Calculated properties

Calculations on substitutional Si on an Al site near the amorphous Al₂O₃/amorphous SiO₂ interface (z = 4.9 Å into a-Al₂O₃ (z = 0 at interface 2), bonding neighbors: 5 O) with hybrid DFT (HSE06) (remark: one site in one model; shallow levels aren't counted; includes a wider rearrangement of the stack) yield a stable charge state at the VBM of amorphous Al₂O₃ of 3 e and a thermodynamically stable charge state for EF at the a-Al₂O₃ CBM of -1 e.